{"compound": "PbHgS2", "space_group": "I4/mcm, #140", "method": "r2SCAN", "harmonic average of the effective mass of holes over crystal directions [m0]": 0.386}
{"compound": "PbCdSe2", "space_group": "P3m1, #156", "method": "HSE06", "calculated band-gap energy [eV]": 1.60}
{"compound": "W4Cr", "space_group": "R-3m, #166", "system": "-3% biaxial strain in the (11-20) plane", "method": "PBE", "cell volume per atom [Å3/atom]": 14.8}
{"compound": "TaHf2NbGe4", "space_group": "Pmmm", "system": "-1.2% biaxial strain in the (001) plane", "method": "PBE+D3(BJ)", "cell volume per atom [Å3/atom]": 17.1}
{"compound": "Ir2Pd", "space_group": "I4/mmm", "system": "-1.5% uniaxial strain along [001]", "method": "PET-MAD-S 1.6 (machine-learned potential)", "E_strain [meV atom⁻¹]": 2.897, "uniaxial normal stress (compression negative) [GPa]": -4.169}
{"compound": "TiPd2NiSi4", "space_group": "Pm, #6", "method": "PBEsol", "cell volume per atom [Å3/atom]": 14.1}
{"compound": "cubic CsPbBr3", "system": "-1.6% uniaxial strain along [111]", "method": "PBE", "remark": "doubtful: the result may have an error that comes from the set-up or the analysis", "electron effective mass [m0]": 0.23}
{"compound": "Cs2Cr4O7", "space_group": "Cm, #8", "method": "PBE+U", "largest on-site spin moment [μB]": 3.070}
{"compound": "3C-SiC", "system": "+3% biaxial strain in the (111) plane, other dimensions held", "method": "PBE", "calculated band-gap energy [eV]": 1.26, "expt.": "unstrained SiC (β, sphalerite, F-43m): band gap = 2.3 eV (298 K)"}
{"compound": "stannite-type Ag2ZnSnS4", "method": "PET-OMAD-S (machine-learned potential)", "cell volume per atom [Å3/atom]": 22.3}
{"compound": "AgH", "space_group": "P63mc, #186", "method": "MACE-MPA-0 (machine-learned potential)", "frequency of the lowest Γ-point optical mode (negative values denote imaginary frequencies) [cm^-1]": 59.77}
{"compound": "MgZn2O3", "space_group": "P3m1, #156", "system": "P3m1 order with 33% unlike pairs", "method": "PBE", "ρ [g/cm³]": 4.572, "nearest-neighbor distance averaged over all atoms [Å]": 1.996, "cell length a [Å]": 3.293, "c-axis lattice parameter [Å]": 15.71}